First-principles data

According to HSE06 on r2SCAN+rVV10 geometries, an m-Hf0.5Zr0.5O2 (001) slab in vacuum (P21/c, 6 cation layers) (Hf and Zr in alternate planes, with 2 NH3 taken up on each face per 27 Å² cell) (remark: not checked against measurements; sensitive to the arrangement of H) has a magnitude of the vacuum-level step across the film of 0.18 eV and a Δ(E_vac − E_VBM) relative to the bare film (bulk VBM, mean of the two faces) of -3.12 eV.
At the r2SCAN+rVV10 level, a free-standing (001) film of 6 cation layers cut from monoclinic (P21/c) ZrO2 (with 1 NH3 taken up on each face per 27 Å² cell) (remark: not checked against measurements; sensitive to the arrangement of H) shows a magnitude of the vacuum-level step across the film of 0.00 eV and a Δ(E_vac − E_VBM) relative to the bare film (bulk VBM, mean of the two faces) of -1.11 eV.
At the r2SCAN on r2SCAN+rVV10 geometries level, a free-standing (112) film of 8 cation layers cut from tetragonal (P42/nmc) HfO2 (indexed on a 3.6 × 3.6 × 5.2 Å cell, with 1 H2O taken up on each face per 36 Å² cell) (remark: not checked against measurements; it may have no barrier to the lower form; sensitive to the arrangement of H; only metastable) shows a magnitude of the vacuum-level step across the film of 0.19 eV.